Calculated properties

Calculations on the post-reaction complex of the ligand exchange Ta(CH3)2Cl3 + Al(CH3)3 → Ta(CH3)3Cl2 + Al(CH3)2Cl in the gas phase (singlet state) with r²SCAN-D4//ωB97X-D3(BJ) (remark: not checked against measurements) yield an enthalpy relative to the separated reactants at 298 K of -64.3 kJ/mol.
With ωB97X-D3(BJ), we obtain for the gas-phase reaction of PtF6 with HN(CH3)2 to form Pt(N(CH3)2)F5 by proton transfer and HF elimination (remark: spin-contaminated) a ΔS‡ (298 K, 1 bar, singlet path, vs. separated reactants) of -132.8 J/(mol K) and a ΔZPE‡ (singlet, relative to separated reactants) of -9.2 kJ/mol.
Calculations on an O atom (bonded to 1 Ga and 2 Zn; 3.53 Å from the defect) at interstitial H (charge +1; as a hydroxyl; nearest metals Ga at 2.3 Å, Ga at 2.6 Å, In at 2.7 Å, Ga at 2.8 Å and In at 3.0 Å) in amorphous multicomponent oxide with In, Ga and Zn cations in a mole ratio of 1:2:1 with HSE06 on r²SCAN geometries (remark: such values missed their lab check; a learned potential made the glass) yield a C_Q (e²qQ/h) of ¹⁷O of 5.03 MHz.
Calculations on the water-solvated [Ca(C5H7O2)(OH)(H2O)3] complex (distorted octahedral, singlet, ligand bound by 2 carbonyl O; ligand, in any protonation state: acetylacetonate) with B3LYP-D4/C-PCM with no outer waters yield an interatomic distance between Ca and the ligand's carbonyl O of 2.314 Å, a Ca–O(hydroxo) bond length of 2.214 Å, a shortest Ca–OH2 bond length of 2.426 Å and a longest Ca–OH2 bond length of 2.457 Å.
With r²SCAN, we obtain for the (v_Ga + Si_Ga) complex in wurtzite GaN (P6_3mc) (charge 0, C1 symmetry, local vibrational mode: the 3rd highest of 7, mainly a stretch of N-Si) (remark: the ground state's spin is unsure; may lie within the host's longitudinal optical band) a harmonic vibrational wavenumber of 757 1/cm and a harmonic vibrational frequency with silicon-30 substituted for the defect's silicon-28 atom of 753 1/cm.
With PBEsol on r²SCAN geometries, we obtain for Mg interstitial in a-Ir45Ta55 (inserted into the largest voids, then relaxed, average over sites) (remark: not checked against measurements; a learned potential made the glass) an insertion energy relative to bulk Mg of 0.88 eV and an E_sol at the saddle point of the easiest hop, referenced to bulk Mg of 2.44 eV.
With ωB97X-D3(BJ), we obtain for the TS for the homogeneous vapor-phase exchange of ligands that converts AlF3 and SiCl(CH3)3 into AlClF2 and SiF(CH3)3 (singlet pathway) a breaking Al–F bond length of 1.75 Å, a Mayer bond order of the breaking Al–F bond of 0.71, a breaking Si–Cl bond length of 2.58 Å, a Mayer bond order of the breaking Si–Cl bond of 0.43, a r(Al–Cl) for the bond being formed of 2.18 Å and a Mayer bond order between the bond-forming Al and Cl atoms of 0.81.
Calculations on an ordered monolayer of the thiol C18H38S (R-SH → RS* + ½ H2, R = octadecyl) on bare Ti(0001) (4.49 molecules per nm², 1 per cell) with BEEF-vdW on rev-vdW-DF2 geometries (remark: not checked against measurements; r2SCAN+rVV10's magnetism here may be an artefact; without spin, though the layer may be magnetic) yield a reaction energy per molecule relative to the uncoated surface and gas-phase molecules (negative = favorable) of -3.55 eV.
Calculations on the aqueous cleavage of the In-N bond of In(OH)2(H2O)-NHIn(OH)2(H2O) (a cluster model of InN) by HCl (3 further explicit waters, etchant at 1 mol/L, its parts already together, a path on which the metal first binds the new group) with r²SCAN-D4/SMD//B3LYP-D4 (remark: this method missed its lab check; the change with temperature is unreliable; the metal has fewer neighbors than in many solids, so may react far more easily than its film; the metal may hold too few waters; ωB97M-V's barriers on metals are below measured ones; forms with a further bridge, which can be much lower, were left out) yield a log10(k_Eyring/s⁻¹) per bond at 80 °C with 1 mol/L pre-associated etchant of 4.6.
Calculations on the Ca_Al defect in 2H-AlN (charge +1, spin 1, about Cs symmetry, nucleus: Al with 4 N at 1.87 to 1.90 Å, 4.54 Å from the atom with the most spin, mean of 2 alike) with r²SCAN on HSE06 geometries (remark: the isotropic part lacks core polarization) yield an a_iso(²⁷Al) of 1.31 MHz and a ²⁷Al dipolar hyperfine coupling b (A∥ = a_iso + 2b) of 0.85 MHz.
With RPBE//r²SCAN+rVV10, we obtain for the reaction CrCl2* + F* → Cr vacancy + CrFCl2(g) at a top Cr atom (originally bonded to 5 F) on CrF3(01-12) at its fivefold site (1.27 nm² cell) (remark: not checked against measurements; a state may be metastable; includes a rearrangement of the surface) a ΔE_des of the etch product of 2.41 eV.
Calculations on the reaction Rh(EtCp)(chd)* + O* → Rh(cyclo[C(CHCH3)CHCHCHCH])(chd)* + OH* on Rh(111) (chd: 1,3-cyclohexadiene) with harmonic transition-state theory on r²SCAN+rVV10//rev-vdW-DF2 (remark: the same calculation in rev-vdW-DF2 missed its lab check on barriers; an adsorbate's ring lies on the surface, and has nearly left its metal; the slab's lower magnetic state isn't used) yield a log10 of the reverse reaction rate per site in s⁻¹ at unit coverages and 300 °C of -13.5.